[GGA-PBEsol] BaMoP2O8 (No. 12), uniaxial strain ∥ [001]: +1%: longest distance from Ba to its first shell of neighbours = 3.147 Å, mean transverse strain = -0.252 %
[r2SCAN+D3(BJ)-ATM] Ca3Cu2O4Cl2 (No. 139): density of states within about 0.4 eV of the Fermi level = 0.138 states/eV per atom
[GGA-PBEsol] hcp Co (No. 194): net magnetic moment = 1.57 μB/atom; vs observed: saturation moment per atom 1.7 μB (hcp)
[r2SCAN+rVV10] ZrSi2Nb2N5 (No. 160) (remark: doubtful): density of states within about 0.2 eV of the Fermi level = 0.339 states/eV per atom
[GGA-PBE] GeSi2C3 (No. 186), biaxial ε∥ = -1.6%, (11-20) plane: mean electron effective mass = 0.41 m_e
[DFT-LDA] Bi3GaSe3Te3, 2D sheet, in the Bi3SbSe3Te3 lattice: ionization energy = 5.73 eV
[GGA-PBE] CdSnTe3 (R3m): density of states within about 0.2 eV of the Fermi level = 0.575 states/eV per atom
[r2SCAN meta-GGA] RbK2Mn2F7 (No. 139), biaxial ε∥ = +0.5%, (001) plane (remark: not the ground state): largest spin moment on one atom = 4.197 μB, energy relative to the unstrained cell = 0.246 meV/atom, mean in-plane stress, positive in tension = 0.512 GPa
[PET-MAD-S 1.6 (machine-learned potential)] WMo3N4 (P-3m1): volume = 10.0 Å³/atom
[GGA-PBEsol] CoAuSn8 (C222): lowest optical phonon at the zone centre (negative if imaginary) = 46.23 cm⁻¹
[WC] KCdSb (No. 129), biaxial ε∥ = +3%, (001) plane (remark: without LO-TO splitting): highest zone-center phonon frequency = 137 cm-1
[GGA-PBEsol] BaTiO3 (Amm2), -1.2% biaxial strain in the (001) plane (remark: doubtful): hole mass (harmonic mean over directions) = 1.141 m_e
[GGA-PBE] ZnGa2Se4 (No. 82), in the ZnIn2Se4 lattice (remark: doubtful): static dielectric constant = 12.2
[GGA-PBE] HfZr2NbO8 (No. 166), at 2.5 GPa: calculated band gap = 0.00 eV
[MACE-MPA-0+D3(BJ) (machine-learned potential)] In4Te2SeS (No. 156): elastic constant C44 = 6.66 GPa, Poisson's ratio (Hill average) = 0.296
[GGA-PBEsol] Cs2Ba2Cl5Br (No. 65): volume = 42.9 Å³/atom
[PET-OMat-S (machine-learned potential)] In4Ga3As3Sb4 (No. 8): formation energy = -0.17 eV/atom
[GGA-PBE] CoNi4Si10 (No. 166), uniaxial strain ∥ [0001]: +1.5%: volume = 13.4 Å³/atom
[r2SCAN+rVV10] IrNiCuAl3 (No. 63): volume = 13.0 Å³/atom
[LAK] BaZnNF (No. 129): calculated smallest direct gap = 2.097 eV
[PET-OMAD-S (machine-learned potential)] GaAs (No. 194): shear modulus (Hill average) = 11.48 GPa, Young's modulus (Hill average) = 32.79 GPa, energy relative to the zinc blende structure = 287.6 meV/atom; vs observed: GaAs (F-43m): shear modulus 46.6 GPa, Young's modulus 116 GPa
[GGA-PBEsol] Fe3Co2Pd (P4/mmm): density of states within about 0.2 eV of the Fermi level = 0.652 states/eV per atom, spin polarisation near the Fermi level = -55.75 %, largest spin moment on one atom = 2.842 μB
[r2SCAN meta-GGA] CaIn2Si2 (P4mm), +1% uniaxial strain along [001]: density of states within about 0.2 eV of the Fermi level = 0.140 states/eV per atom
[r2SCAN meta-GGA] Sr2Mn2Zn5F18 (No. 2): net magnetic moment = 0.37 μB/atom